DFT results

* orthorhombic HfTiCuAl5 in Pmm2, spin-orbit: if heavy: Ziman's formula (on r2SCAN's electron-phonon coupling, with PBEsol's spin-orbit correction) (1/ρ)(dρ/dT) of the phonon-limited resistivity at room temperature in r2SCAN with any SOC correction 0.397 % per K
* Ti2AuN MAX phase: Ziman's formula (on r2SCAN's electron-phonon coupling, with PBEsol's spin-orbit correction) (1/ρ)(dρ/dT) of the phonon-limited resistivity at room temperature in r2SCAN with any SOC correction 0.414 % per K
* tetragonal Sr7Bi3O2 in I4/mmm: Ziman's formula (on r2SCAN's electron-phonon coupling, with PBEsol's spin-orbit correction) (1/ρ)(dρ/dT) of the phonon-limited resistivity at room temperature in r2SCAN with any SOC correction 0.348 % per K
* tetragonal ScHfN2 in P4/mmm, spin-orbit: if heavy: Ziman's formula (on r2SCAN's electron-phonon coupling, with PBEsol's spin-orbit correction) (1/ρ)(dρ/dT) of the phonon-limited resistivity at room temperature in r2SCAN with any SOC correction 0.471 % per K
* purple plague (AuAl2), spin-orbit: if heavy: Ziman's formula (on r2SCAN's electron-phonon coupling, with PBEsol's spin-orbit correction) (1/ρ)(dρ/dT) of the phonon-limited resistivity at room temperature in r2SCAN with any SOC correction 0.391 % per K
* rhombohedral HfZrN2 in R-3m, spin-orbit: if heavy: Ziman's formula (on r2SCAN's electron-phonon coupling, with PBEsol's spin-orbit correction) (1/ρ)(dρ/dT) of the phonon-limited resistivity at room temperature in r2SCAN with any SOC correction 0.409 % per K
* Ta3Al2C in P4132: Ziman's formula (on r2SCAN's electron-phonon coupling, with PBEsol's spin-orbit correction) (1/ρ)(dρ/dT) of the phonon-limited resistivity at room temperature in r2SCAN with any SOC correction 0.384 % per K
* TaMo3 in P4/mmm, spin-orbit: if heavy: Ziman's formula (on r2SCAN's electron-phonon coupling, with PBEsol's spin-orbit correction) (1/ρ)(dρ/dT) of the phonon-limited resistivity at room temperature in r2SCAN with any SOC correction 0.381 % per K
* Th4C3Sb in R-3m, spin-orbit: if heavy: Ziman's formula (on r2SCAN's electron-phonon coupling, with PBEsol's spin-orbit correction) (1/ρ)(dρ/dT) of the phonon-limited resistivity at room temperature in r2SCAN with any SOC correction 0.385 % per K
* tetragonal KBaCu2Sb2 in P4mm: Ziman's formula (on r2SCAN's electron-phonon coupling, with PBEsol's spin-orbit correction) (1/ρ)(dρ/dT) of the phonon-limited resistivity at room temperature in r2SCAN with any SOC correction 0.342 % per K
* tetragonal Sc4Rh3Ir in I4/mmm: Ziman's formula (on r2SCAN's electron-phonon coupling, with PBEsol's spin-orbit correction) (1/ρ)(dρ/dT) of the phonon-limited resistivity at room temperature in r2SCAN with any SOC correction 0.374 % per K
* orthorhombic LuNiSi3 in Cmmm, spin-orbit: if heavy: Ziman's formula (on r2SCAN's electron-phonon coupling, with PBEsol's spin-orbit correction) (1/ρ)(dρ/dT) of the phonon-limited resistivity at room temperature in r2SCAN with any SOC correction 0.376 % per K
* Hf2ZnSi2As2 in P-4m2, spin-orbit: if heavy: Ziman's formula (on r2SCAN's electron-phonon coupling, with PBEsol's spin-orbit correction) (1/ρ)(dρ/dT) of the phonon-limited resistivity at room temperature in r2SCAN with any SOC correction 0.396 % per K
* cubic Ta3Ru in Fm-3m, spin-orbit: if heavy: Ziman's formula (on r2SCAN's electron-phonon coupling, with PBEsol's spin-orbit correction) (1/ρ)(dρ/dT) of the phonon-limited resistivity at room temperature in r2SCAN with any SOC correction 0.364 % per K
* orthorhombic CaIrSi in Pnma, spin-orbit: if heavy: Ziman's formula (on r2SCAN's electron-phonon coupling, with PBEsol's spin-orbit correction) (1/ρ)(dρ/dT) of the phonon-limited resistivity at room temperature in r2SCAN with any SOC correction 0.373 % per K
* orthorhombic TaAlSi in Fdd2, spin-orbit: if heavy: Ziman's formula (on r2SCAN's electron-phonon coupling, with PBEsol's spin-orbit correction) (1/ρ)(dρ/dT) of the phonon-limited resistivity at room temperature in r2SCAN with any SOC correction 0.381 % per K
* trigonal ScTe2 in P-3m1, spin-orbit: if heavy: Ziman's formula (on r2SCAN's electron-phonon coupling, with PBEsol's spin-orbit correction) (1/ρ)(dρ/dT) of the phonon-limited resistivity at room temperature in r2SCAN with any SOC correction 0.344 % per K
* V2WRe in P4/mmm: Ziman's formula (on r2SCAN's electron-phonon coupling, with PBEsol's spin-orbit correction) (1/ρ)(dρ/dT) of the phonon-limited resistivity at room temperature in r2SCAN with any SOC correction 0.399 % per K
* tetragonal PdBi2, spin-orbit: if heavy: Ziman's formula (on r2SCAN's electron-phonon coupling, with PBEsol's spin-orbit correction) (1/ρ)(dρ/dT) of the phonon-limited resistivity at room temperature in r2SCAN with any SOC correction 0.336 % per K
* hexagonal Sc3Sb2Te in P63/mmc, spin-orbit: if heavy: Ziman's formula (on r2SCAN's electron-phonon coupling, with PBEsol's spin-orbit correction) (1/ρ)(dρ/dT) of the phonon-limited resistivity at room temperature in r2SCAN with any SOC correction 0.369 % per K
* tetragonal TiWSi4 in P4/mmm, spin-orbit: if heavy: Ziman's formula (on r2SCAN's electron-phonon coupling, with PBEsol's spin-orbit correction) (1/ρ)(dρ/dT) of the phonon-limited resistivity at room temperature in r2SCAN with any SOC correction 0.405 % per K
* tetragonal AcMg2Cd4 in I4/mmm: Ziman's formula (on r2SCAN's electron-phonon coupling, with PBEsol's spin-orbit correction) (1/ρ)(dρ/dT) of the phonon-limited resistivity at room temperature in r2SCAN with any SOC correction 0.344 % per K
* Sc5Sb4Se in I4/m, spin-orbit: if heavy: Ziman's formula (on r2SCAN's electron-phonon coupling, with PBEsol's spin-orbit correction) (1/ρ)(dρ/dT) of the phonon-limited resistivity at room temperature in r2SCAN with any SOC correction 0.370 % per K
* mitrofanovite Pt3Te4 in R-3m: Ziman's formula (on r2SCAN's electron-phonon coupling, with PBEsol's spin-orbit correction) (1/ρ)(dρ/dT) of the phonon-limited resistivity at room temperature in r2SCAN with any SOC correction 0.348 % per K